Calculated properties

Ti$_{6}$IrZn (Pm$\bar{3}$, no. 200)
functional: r²SCAN
λ at the reflectance dip: 410 nm
dip reflectance: 46 %

Li$_{3}$Cu$_{4}$Ga$_{2}$ (P$\bar{3}$m1, no. 164)
functional: r²SCAN
R at λ = 450 nm: 55 %
R at λ = 550 nm: 87 %
R at λ = 633 nm: 90 %
R at λ = 650 nm: 91 %

Rb$_{3}$Y(IO$_{3}$)$_{6}$ (P$\bar{1}$, no. 2)
functional: r²SCAN
theoretical band gap: 3.9 eV

MnSc2Se2S2 (Cm)
functional: r²SCAN
density-of-states mass of conduction electrons: 1.3 m_0
effective conduction band density of states (300 K): 3.9e+19 per cm³
energy of the next same-spin conduction band above the lowest conduction band: 0.26 eV
hole effective mass: 0.53 m_0
hole density-of-states effective mass: 0.65 m_0
effective density of states in the valence band at 300 K: 1.3e+19 per cm³

MgGa$_{2}$Sn$_{2}$ (P4/mbm, no. 127)
functional: r²SCAN
DOS at the Fermi level: 0.40 per eV per atom

YCo$_{2}$BP (I4mm, no. 107)
functional: r²SCAN
volume: 13 Å³/atom

MgCrP$_{2}$O$_{7}$ (P$\bar{1}$, no. 2)
functional: r2SCAN+U
local magnetic moment on Cr: 3.11 Bohr magnetons

HgGa$_{4}$Sb$_{4}$Se (R3m, no. 160)
functional: r2SCAN+rVV10
mean Bader effective charge Q$_{B}$ of Hg: 0.25 e
mean Bader effective charge Q$_{B}$ of Ga: 0.42 e
mean Bader effective charge Q$_{B}$ of Sb: -0.33 e
mean Bader effective charge Q$_{B}$ of Se: -0.60 e

C8H7KO2S (P21/c)
functional: HSE
theoretical band gap: 4.3 eV

C$_{8}$H$_{7}$Cl$_{2}$NO (P2$_{1}$/c, no. 14)
functional: r2SCAN+rVV10
principal EFG component V$_{zz}$ at the O site: -14.9 ×10²¹ V/m²
η$_{Q}$(O): 0.28
absolute value of eQV_zz/h at the oxygen nucleus: 9.21 MHz
highest zero-field quadrupole resonance frequency of the O nuclei: 2.72 MHz
principal EFG component V$_{zz}$ at the N site: -7.59 ×10²¹ V/m²
η$_{Q}$(N): 0.38

Zn$_{3}$Co$_{3}$(AsO$_{4}$)$_{4}$ (P2$_{1}$/c, no. 14)
functional: r2SCAN+U
m$_{h}$* along b: 16 m_0
m* of holes at 8° from the c-axis: 36 m_0
hole effective mass at 8° from the normal to the bc plane: 47 m_0

C$_{13}$H$_{11}$Cl$_{2}$NO$_{2}$S (P$\bar{1}$, no. 2)
functional: r2SCAN+rVV10
mean Bader effective charge Q$_{B}$ of C: 0.02 e
mean Bader effective charge Q$_{B}$ of H: 0.11 e
mean Bader effective charge Q$_{B}$ of O: -1.38 e
mean Bader effective charge Q$_{B}$ of N: -1.39 e
mean Bader effective charge Q$_{B}$ of S: 3.12 e
mean Bader effective charge Q$_{B}$ of Cl: -0.23 e